VSnSSe3 (space group Pm) was studied in r2SCAN, where its magnetic moment per atom equals 0.2 μB/atom.
Within TM, a (001) film of CrPd4 (about 8 Å thick, with tantalum in place of the outermost chromium) is found to have a magnetic moment per atom of 0.4 μB/atom.